Calculated properties

Calculations on Ga1 Hf1 Pt2 (P63/mmc, #194) with HSE06 yield a computed band gap E_g of 0.00 eV.

Calculations on Br1 Cl2 K1 (P63/mmc, #194) (with the lattice vectors of RbBrCl2) with HISS yield a computed band gap E_g of 4.39 eV.